Simulation summary

crystal & system & theory & remark & C_Q(¹⁷O) [MHz] \\
\hline
amorphous InGaZnO4 of low density (5.53 g/cm³) & O atom (bonded to 4 Zn; 3.17 Å from the defect) at an O vacancy holding two H (charge +2; as one H on metal and a hydroxyl; the missing O was bonded to 4 In; nearest metals In at 2.3 Å, In at 2.3 Å, In at 2.3 Å, In at 2.6 Å and Ga at 3.6 Å) & LAK on r²SCAN geometries & such values missed their lab check; a learned potential made the glass; the sign means little, as η is near 1 & -2.11 \\